DFT results

We ran r2SCAN+rVV10 on iPrOH adsorbed on fluorinated anatase TiO2(101), with 5.2 terminal F and 5.2 bridging F per nm² (coverage 0.86 per nm², intact) and found that its shortest bond from adsorbate O to surface Ti is 2.15 Å, its shortest O-H···F hydrogen bond length, from adsorbate H to acceptor F is 1.84 Å, its largest adsorption-induced change in C-O bond length is 0.045 Å, its largest adsorption-induced change in O-H bond length is 0.013 Å and its largest adsorption-induced change in C-H bond length is -0.012 Å.

When OH on F-capped TiN(111), one full F layer on the next layer's N sites (coverage 1.08 per nm², intact) is calculated with r2SCAN+rVV10 (remark: an idealized termination; at best metastable, as a reacted form is lower in r2SCAN+rVV10; a bond of the surface opens), the shortest bond from adsorbate O to surface Ti is 2.11 Å and the largest adsorption-induced change in O-H bond length is -0.008 Å.

We ran rev-vdW-DF2 on CO2 adsorbed on Si/Ti-terminated Ti5Si3(0001) (remark: the program warned about an electronic state) and found that its shortest O–Ti bond length between adsorbate and surface is 2.04 Å, its shortest C–Ti bond length between adsorbate and surface is 2.13 Å and its O–C bond distance in the adsorbate is 1.28 Å.